| Compound | Symmetry | System | Method | Remark | Result |
|---|---|---|---|---|---|
| gas-phase reaction AlCl2(NMe2) → AlHCl2 + MeN=CH2 | - | - | transition-state theory on CCSD(T)//PBE0-D3(BJ) | not checked against measurements; the saddle lies below the separated products | log10 of the high-pressure rate constant in s⁻¹ (200 °C) -5.3; log10 of the high-pressure rate constant in s⁻¹ (300 °C) -2.0; log10 of the high-pressure rate constant in s⁻¹ (400 °C) 0.3 |
| gas-phase dissociative electron attachment e⁻ + Hf(NEt2) → Hf + NEt2⁻ | - | - | PBE0-D3(BJ)//ωB97X-D3(BJ) | not checked against measurements; an atom's spin-orbit lowering may be too small | thermochemical threshold energy at 0 K 3.26 eV |
| a-InGaZnO (In:Ga:Zn = 1:4:1) | - | Ga atom (neighbours O at 1.87, 1.89 and 1.90 Å; nearest metal Ga at 3.06 Å; 1.75 Å from the defect) with the most spin in its sphere at an O vacancy (charge +1; the missing O was bonded to 1 In and 2 Ga; nearest metals Ga at 1.8 Å, Ga at 2.0 Å, In at 3.1 Å, Ga at 3.2 Å and Zn at 3.3 Å) | r2SCAN | a learned potential made the glass; this form is never the stable one in HSE06 | net s spin on the atom (in its PAW sphere) 0.141 electrons; net p spin on the atom (in its PAW sphere) 0.112 electrons; net d spin on the atom (in its PAW sphere) 0.008 electrons |
| amorphous In-Ga-Zn oxide (In:Ga:Zn = 3:1:1) | - | In atom (bonded to 6 O; 3.94 Å from the defect) at interstitial H (charge +1; as a hydroxyl; nearest metals Zn at 2.4 Å, Zn at 2.4 Å, In at 2.6 Å, Zn at 2.8 Å and Zn at 2.9 Å) | HSE06 on r2SCAN geometries | such values missed their lab check, which had only other elements; a learned potential made the glass | quadrupole coupling C_Q of ¹¹⁵In 193 MHz |
| a-InGaZnO4 model prepared by cooling at 3 K/ps | - | O atom (bonded to 2 In and 1 Ga; to 2 In and 2 Ga without the defect; 3.31 Å from the defect) at an O vacancy (charge +2; the missing O was bonded to 1 In, 1 Ga and 2 Zn; nearest metals Zn at 1.8 Å, Zn at 1.8 Å, Ga at 2.7 Å, In at 3.0 Å and Zn at 3.0 Å) | HSE06 on r2SCAN geometries | such values missed their lab check; a learned potential made the glass; includes a lasting rearrangement of the glass | quadrupole coupling C_Q of ¹⁷O 3.00 MHz |
| an O vacancy near the interface of amorphous Al2O3 on amorphous InGaZnO4 | - | 3.1 Å into the amorphous Al2O3 from interface 2, at a site bonded to 3 Al | HSE06 | one site in one model; one charge is only metastable; not converged with the cell's size; a lower structure may be missing; this method missed its lab check; includes rebonding | vertical level above valence band of amorphous InGaZnO4 (charge +1 to +2) 1.17 eV; relaxation energy after the vertical transition (charge +1 to +2) 3.03 eV; mass-weighted displacement ΔQ between the charge states (+2/+1) 20.0 amu^½ Å |
| diamond cubic Si | Fd-3m | complex formed by a substitutional As atom and a substitutional Zn atom, ground-state configuration in each charge state | HSE06 | - | change in formation energy at a hydrostatic volume change of -1.5% (charge 0) 44 meV; change in formation energy at a hydrostatic volume change of +1.5% (charge 0) -46 meV; change in formation energy at -2% biaxial strain in the (001) plane in the most favourable orientation (charge 0) -26 meV; change in formation energy at +2% biaxial strain in the (001) plane in the most favourable orientation (charge 0) -154 meV; change in formation energy at -1% strain under uniaxial stress along [110] in the most favourable orientation (charge 0) -42 meV; change in formation energy at +1% strain under uniaxial stress along [110] in the most favourable orientation (charge 0) -47 meV |
| rock salt Al0.75Sc0.25N with Zr on 18.8% of the cation sites and compensating vacancies on 6.25% of the cation sites | - | stress-free, one quasi-random Al24Sc12Zr9N48 cell | r2SCAN+rVV10 | - | mean Bader charge of Sc 1.89 e; mean Bader charge of Al 2.52 e; mean Bader charge of Zr 2.33 e; mean Bader charge of N -2.17 e |
| O-vacancy complex with 2 N in place of 2 neighboring O, near the interface between amorphous HfO2 and the amorphous In3GaZn2O8 beneath it | - | z = 0.1 Å into amorphous HfO2, with z = 0 at interface 1 | HISS | one site in one model; a metastable level in HSE06; the defect moves or rebonds away from this site; includes a wider rearrangement of the stack; the same calculation in HSE06 missed its lab check | transition level above valence band of amorphous In3GaZn2O8 (+1/0) 1.12 eV |
| gaseous Ru(dmpd) | - | name: (2,4-dimethylpentadienyl)ruthenium | r2SCAN-D4//ωB97X-D3(BJ) | - | electronic energy of the quartet relative to the doublet 0.22 eV |
| wurtzite ZnO | - | complex formed by substitutional Ti on the Zn site and a missing Zn atom, in the lowest-energy configuration along its migration path | PBEsol | a rival form or path lies close; not checked against measurements | relaxation volume (charge 0) 2.4 Å³ |
| adsorbed NF3 on hydroxylated bixbyite-type Y2O3(111), 3.1 bridging OH/nm² | - | undissociated, 0.52 molecules/nm² | r2SCAN+rVV10 | at best metastable, as a reacted form is lower in r2SCAN+rVV10 | shortest bond from adsorbate N to surface Y 2.95 Å; largest change in F-N bond length on adsorption -0.018 Å |
| TiSi2 | Fddd | neutral Ti vacancy, rich limits set by the pure elements or spontaneous vacancies, ignoring other compounds | PBEsol on r2SCAN geometries | not checked against measurements | formation energy (Ti-rich) 4.15 eV; formation energy (Si-rich) 2.14 eV |
| C40 VSi2 | P6222 | - | PBEsol | not checked against measurements | squared Drude plasma energy (along a) 6.27 eV²; squared Drude plasma energy (along c) 12.0 eV² |
| TaF5 on clean RuAl(110) | - | undissociated, 1.00 molecules/nm² | rev-vdW-DF2 | - | shortest bond from adsorbate Ta to surface Ru 2.73 Å |
| HfO2 | Pca21 | C on O's site, charge +3, spin 1/2, on the O site with 4 Hf at a mean 2.18 Å, about C1 symmetry, nucleus: Hf with 7 O at 2.03 to 2.28 Å, 4.77 Å from the atom with the most spin | PBEsol on HSE06 geometries | the electron may be partly the host's own | net spin on the atom (in its Voronoi cell) 0.006 electrons |
| two-atom system of uncharged Cu and Hg in free space | - | lowest-lying state found, measured from the free-atom dissociation limit | scalar-relativistic MP2 | not checked against measurements | interaction energy (0.8 Å apart) 483.4 eV; interaction energy (0.9 Å apart) 297.2 eV; interaction energy (1 Å apart) 187.9 eV; interaction energy (1.1 Å apart) 120.7 eV; interaction energy (1.2 Å apart) 77.05 eV; interaction energy (1.3 Å apart) 49.30 eV |
| the gas-phase dissociative electron attachment e⁻ + B(CF3)Cl2 → B(CF3)Cl⁻ + Cl | - | - | CCSD(T)//ωB97X-D3(BJ) | not checked against measurements; a ground state's spin is unsure | thermochemical threshold energy at 0 K 3.58 eV |
| hexagonal InN | - | substitutional Co on the In site, atoms exchanged with reservoirs of the pure elements | rev-vdW-DF2 with HSE06 band edges | an unsure finite-size correction; not checked against measurements | formation energy with Fermi level in mid gap 0.99 eV; most stable charge with Fermi level in mid gap 2 e |
| Ag in place of one Si atom 4.2 Å below the Ru/Si-terminated CsCl-type RuSi(110) surface | - | - | rev-vdW-DF2 | - | height of Ag above the clean surface's top atoms -4.21 Å; displacement of Ag from the lattice site 0.00 Å; distance from Ag to the nearest Ru 2.63 Å; distance from Ag to the nearest Si 2.90 Å; Bader charge of Ag -0.06 e; largest displacement of a host atom 0.15 Å |
| the reaction Ru(hfac)2* + O* → Ru(hfac)* + CF3C(O)2CHC(CF3)O* on Ru(0001) | - | hfac: hexafluoroacetylacetonate | harmonic transition-state theory on rev-vdW-DF2 | this method missed its lab check on barriers; close to its periodic image, so may depend on the cell's size; only an estimate, as no saddle converged | log10 of the forward rate constant in s⁻¹ (200 °C, per site at unit coverages) -20.5; log10 of the forward rate constant in s⁻¹ (300 °C, per site at unit coverages) -14.4; log10 of the forward rate constant in s⁻¹ (400 °C, per site at unit coverages) -10.1; log10 of the backward rate constant in s⁻¹ (300 °C, per site at unit coverages) -0.9 |
| solid Sn(C7H5O2)2 (C7H5O2 has SMILES O=c1cccccc1[O-]) | - | molecular solid, space group: P-1, formula units per primitive cell: 2 | rev-vdW-DF2 | - | mean Sn-O bond length 2.240 Å; shortest intermolecular O-H contact 2.26 Å; shortest intermolecular C-C contact 3.26 Å; shortest intermolecular H-H contact 2.19 Å; shortest intermolecular Sn-C contact 3.65 Å |
| hydrogen interstitial (H_i) in amorphous Ga-Zn oxide with Ga:Zn = 1:1 | - | mean over sites, Fermi level at the conduction band minimum, against ½H2 | r2SCAN | a learned potential made the glass; not checked against measurements | formation energy (charge +1) -0.34 eV; formation energy (charge -1, counting only the hydride at -1) 0.77 eV |
| gaseous Nb(NH2)3⁺ | - | doublet, cation of: triamidoniobium | ωB97X-D3(BJ) | - | zero-point energy 2.063 eV |